First-principles data

Crystal & System & Method & Remark & Imaginary normal-mode frequency with the remainder of the glass matrix immobilized [cm^-1] & Internuclear distance r between the attacked boron and the leaving nitrogen [angstrom] & Distance from the molecule-derived Br to the attacked B site [angstrom] & Distance between the Br of the molecule and the transferred H [angstrom] & Leaving N–transferred H separation [angstrom] \\
\hline
non-crystalline SiBCN with 8 atom % H (represented by Si$_{28}$B$_{24}$N$_{54}$C$_8$H$_{10}$) & reaction B-N + HBr → B-Br + H-N of one molecule with one B-N bond, at one 1.44 Å bond picked as typical, with the attacked B bonded to 2 N and 1 C, and the leaving N to 2 B and 1 Si at angles of 98° and 129° to the bond, at the transition state & r²SCAN+rVV10 & the glass is a bond-switching model; the attacked bond doesn't fully break & 934 & 1.54 & 2.11 & 1.59 & 1.67 \\